Calculated properties

| Compound | System | Method | Remark | Shortest Ge–H bond length [angstrom] | Longest Ge-H bond distance [angstrom] | Adsorbate–substrate bond distance d(Ge–O) [angstrom] | Perpendicular height above the outermost heavy atom of the adsorbate-free substrate [angstrom] |
|---|---|---|---|---|---|---|---|
| pristine β-Ga2O3(010) | Ge atom (in GeH3; bonded to 3 H, and to O of the surface) of reacted GeH4 (split into GeH3 (on O) and H (on Ga)), adsorbate coverage of 0.73 per nm² | r²SCAN+rVV10 | the surface is metastable, as it has a lower form; other products may be lower | 1.52 | 1.53 | 1.82 | 1.6 |